Calculated properties

Ba2Nd2Cu2Ti2O11 (space group P4/mmm, #123), (104) facet by DFT (r2SCAN) (remark: perhaps lowered by a distortion) => E_surf 1.2 J/m²
FeGeSbO6 (space group P-31c, #163) by hybrid DFT (HSE06) => maximum local moment m_max 4.14 μ_B, Js 0.00 T, energetic preference for ferromagnetism over the lowest-lying alternative ordering -16 meV per magnetic atom
ZrIr2In7 (space group I4/mmm) by DFT (r2SCAN) => cell volume per atom 22 A^3/atom
Nb3Mo3SnSi (space group R3, #146) by DFT (r2SCAN) => shear modulus G 111 GPa, E 284 GPa
germanium(IV) selenide (space group Fdd2, #43), (001) facet by DFT (r2SCAN) => E_surf 0.2 J/m²
Nd2AgSe (space group R-3m, #166) by r²SCAN+rVV10 => ΔHf -1.1 eV/atom
Hg2CdZnS4 (space group I-4) by HSE06+D3 => cell volume per atom 23 A^3/atom
Ba3PdAs2 (space group R-3m), (01-15) surface by DFT (r2SCAN) => E_surf 0.6 J/m²
ThIr2Si2 (space group P4/nmm, #129) by DFT (r2SCAN) => crystal density 12.89 g/cm3, energy above the lowest-energy combination of other phases -95 meV/atom, atomization energy per atom 7.07 eV/atom, electronic density of states at the Fermi level N(EF) 0.53 per eV per atom
HoY3O6 (space group Ia-3, #206) by r²SCAN+rVV10 => crystal density 5.94 g/cm3, energy above the lowest-energy combination of other phases 2 meV/atom
Cu2HfGa (space group Fm-3m, #225) by DFT (r2SCAN) => current spin polarisation (positive for majority spin) 0.00 %, smallest principal value of the plasma frequency tensor 5.98 eV, maximum plasma frequency over all directions 5.98 eV, ρλ figure of merit 11.9 10⁻¹⁶ Ω m², ρλ figure of merit along the optimum axis 11.9 10⁻¹⁶ Ω m², ρλ along the worst axis 11.9 10⁻¹⁶ Ω m²
K8Li8Pb7TiF48 (space group P312, #149) by PBE0 => crystal density 3.87 g/cm3, energy above the lowest-energy combination of other phases 1 meV/atom
Sc2Ir5AlB2 (space group P4/mbm), (101) surface by DFT (r2SCAN) => E_vac − EF 3.9 eV
RbCr3O8 (space group C2/m) by hybrid DFT (HSE06) => calculated band gap 3.1 eV
Ti6CO2 (space group P-31m) by DFT (r2SCAN) => ΔHf -1.5 eV/atom
Ti2NiRhSb2 (space group R3m, #160) by r²SCAN+rVV10 => bulk modulus B0 138 GPa
Cd7ZnTe8 (space group F-43m, #216), Co interstitial (Co(i)) by the study of a defect (r²SCAN+rVV10, against HSE06's band edges) => defect formation energy (DFE) with EF at the center of the band gap, under defect-favoring growth conditions 1.85 eV, interstitial formation energy at mid-gap (elemental reference) 1.85 eV
chalcopyrite cadmium silicon diarsenide (space group I-42d, #122) by hybrid DFT (HSE06) => calculated band gap 1.4 eV [expt.: band gap = 1.51 eV (chalcopyrite)]
Hg8Cd3WTe8S4 (space group Cm, #8) by DFT (r2SCAN) => maximum local moment m_max 0.34 μ_B, Js 0.00 T, Fermi-level spin polarization magnitude 0.00 %, energetic preference for ferromagnetism over the lowest-lying alternative ordering -4 meV per magnetic atom
Ti2C (space group Fd-3m), interstitial H by DFT (r2SCAN) => binding energy (BE) of one additional H atom 1.06 eV, partial atomic volume of a single added H atom 0.0 Å³, change in total magnetization of the cell upon insertion of one H atom 0.00 μ_B
Ba3Ru2O9 (space group R-3m, #166) by DFT (r2SCAN) => first-stage gravimetric O2 release capacity 1.5 %
andalusite-type Al2GeO5, ion: Ag, by: interstitial, directions: 1 by r²SCAN (on a learned potential's structures, which DFT didn't relax again where its forces were small, with any size correction from that potential's own relaxations) => Em (Ag_i, lowest-barrier path) 3.01 eV
potassium trichlorocadmate (space group Pnma, #62) by hybrid DFT (HSE06) => calculated band gap 5.0 eV
LaPd2In2 (space group P21/m, #11), (102) facet by DFT (r2SCAN) => E_vac − EF 3.7 eV
Ag3TaSe4 (space group P-43m, #215) by DFT (r2SCAN) => net magnetization 0.0 μB per atom
La11LuY12O24(O2)12 (space group Cm, #8), (001) facet by DFT (r2SCAN) => E_surf 0.9 J/m²
Y5Si4 (space group P41212, #92), (103) facet by DFT (r2SCAN) => E_surf 1.3 J/m²
Cu2HgGeTeSe3 (space group Cm) by DFT (r2SCAN) => crystal density 6.47 g/cm3, energy above the lowest-energy combination of other phases 28 meV/atom, atomization energy per atom 3.00 eV/atom
Ca2Ni3Ge2 (space group Pmma, #51) by DFT (r2SCAN) => elongation of the crystal's equilibrium form 1.05, flatness of the crystal's equilibrium form 1.18, percentage of total facet area from the dominant form in the equilibrium morphology 24 %, mean surface energy of the equilibrium morphology 1.20 J/m², 5 nm particle formation energy -0.342 eV/atom, Wulff shape sphericity Ψ 0.94
Lu2Be2GeO7 (space group P-421m, #113) by DFT (r2SCAN) => net magnetization 0.0 μB per atom
tetragonal tungsten bronze Ba3Nb5O15 by r²SCAN+rVV10 => shear modulus G 101 GPa, E 254 GPa
VPt8 (space group I4/mmm, #139), face: (0 0 1) by a learned potential, on slabs that it relaxed and DFT didn't => Wulff-averaged surface energy from slabs optimized by a machine learning interatomic potential without DFT relaxation 2.44 J/m², fractional contribution of the dominant facet family to the Wulff surface area, using MLFF-relaxed rather than DFT-relaxed slabs 56 %, flatness of the Wulff construction from slabs optimized with a machine-learned interatomic potential and not with DFT 1, Wulff shape elongation (MLIP-relaxed slabs, no DFT relaxation) 1.08, sphericity of the equilibrium crystal shape from slabs relaxed with a machine-learning potential rather than DFT 0.94, relative area of the {001} form in the equilibrium morphology (slabs optimised with a machine-learning force field, not by DFT) 3.3 %